Calculated properties

We ran r²SCAN on L12 VPd3 and found that its maximum local moment m_max is 1.86 Bohr magnetons, its saturation magnetization is 0.00 T, its Fermi-level spin polarization magnitude is 0.00 % and its energy gain of the FM state over the most stable alternative spin configuration is -82 meV per magnetic atom.
We ran r²SCAN on ordered YTe0.5Se0.5 [R3m, no. 160] (remark: the magnetic order is undecided) and found that its maximum local moment m_max is 0.17 Bohr magnetons, its saturation magnetization is 0.00 T, its Fermi-level spin polarization magnitude is 0.00 % and its energy gain of the FM state over the most stable alternative spin configuration is -4 meV per magnetic atom.
We ran r²SCAN+U on ordered Sr0.0625Ca0.9375CuO2 [I4/mmm, no. 139] and found that its maximum local moment m_max is 0.55 Bohr magnetons and its saturation magnetization is 0.00 T.
When Al1 Fe8 [I4/mmm, no. 139] is calculated with OFR2, the maximum local moment m_max is 2.26 Bohr magnetons, the saturation magnetization is 1.92 T, the Fermi-level spin polarization magnitude is 10 % and the energy gain of the FM state over the most stable alternative spin configuration is 88 meV per magnetic atom.
We ran r²SCAN on Co2Ge3 [C2/c] (remark: the magnetic order is undecided) and found that its maximum local moment m_max is 0.09 Bohr magnetons, its saturation magnetization is 0.02 T, its Fermi-level spin polarization magnitude is 40 % and its energy gain of the FM state over the most stable alternative spin configuration is 1 meV per magnetic atom.
We ran r²SCAN on Cr1 Ge16 P32 Zn15 [I-4, no. 82] (remark: the magnetic order is undecided) and found that its maximum local moment m_max is 3.12 Bohr magnetons and its saturation magnetization is 0.04 T.
We ran HSE on Cu16 Gd15 O48 Sc1 [R3, no. 146] (remark: the magnetic order is undecided) and found that its maximum local moment m_max is 6.88 Bohr magnetons and its saturation magnetization is 0.09 T.
We ran r²SCAN+rVV10 on Cu8 In7 Mg16 Se32 W1 [P1, no. 1] (remark: the magnetic order is undecided) and found that its maximum local moment m_max is 1.53 Bohr magnetons, its saturation magnetization is 0.00 T, its Fermi-level spin polarization magnitude is 0.00 % and its energy gain of the FM state over the most stable alternative spin configuration is -1 meV per magnetic atom.
When Mo15 O48 Sb1 Y16 [P-1, no. 2] is calculated with r²SCAN+U, the maximum local moment m_max is 1.69 Bohr magnetons, the saturation magnetization is 0.03 T and the energy gain of the FM state over the most stable alternative spin configuration is -55 meV per magnetic atom.
When La1 O6 Pa2 [Immm, no. 71] is calculated with HSE (remark: the magnetic order is undecided), the maximum local moment m_max is 0.41 Bohr magnetons, the saturation magnetization is 0.00 T and the energy gain of the FM state over the most stable alternative spin configuration is -2 meV per magnetic atom.
When Ca1 Ir1 Ni1 [Imma, no. 74] is calculated with r²SCAN (remark: the magnetic order is undecided), the maximum local moment m_max is 0.16 Bohr magnetons, the saturation magnetization is 0.05 T, the Fermi-level spin polarization magnitude is 7 % and the energy gain of the FM state over the most stable alternative spin configuration is 1 meV per magnetic atom.
We ran r²SCAN on Ce1 Ga2 Pd2 [P4/nmm, no. 129] (remark: the magnetic order is undecided) and found that its maximum local moment m_max is 1.00 Bohr magnetons, its saturation magnetization is 0.14 T and its Fermi-level spin polarization magnitude is 6 %.